Calculations on a surface Cu atom (bonded to 9 Cu, and to F of the adsorbate; level with the adsorbate-free surface's top heavy atom; one of 3 alike) beside reacted FNO (split into F (on Cu) and NO (on Cu)) on clean Cu(111) (adsorbed at a surface density of 1.14 × 10¹⁴ per cm²) with r2SCAN on r2SCAN+rVV10 geometries (remark: other products may be lower) yield a Bader charge of Cu (ground state) of 0.18 e and a Bader charge of Cu (with the core hole, counting its charge) of 0.68 e.